We ran WC on BaSr₃Mg₂As₃P (Cm) (remark: doubtful: it includes the strain energy of another functional's geometry) and found that its ΔH_mix relative to BaSr₃Mg₂As₄ (Cm) and BaSr₃Mg₂P₄ (Cm) is -3.118 meV atom⁻¹.